DFT results

Task: estimate the DFT-HSE06 result for the complex formed by a S atom occupying an O lattice site and a Zr atom occupying a Hf lattice site in monoclinic hafnia (charge -1, spin 1/2, on the O site with 3 Hf at a mean 2.08 Å, about C1 symmetry, nucleus: Hf with 7 O at 2.05 to 2.25 Å, 3.49 Å from the atom with the most spin) (remark: hardly checked against measurements for such a metal; the isotropic part lacks core polarization).
Answer: ¹⁷⁷Hf isotropic hyperfine parameter a_iso 7.14 MHz and ¹⁷⁷Hf dipolar HFC A_dip (A∥ = A_iso + 2A_dip) -0.28 MHz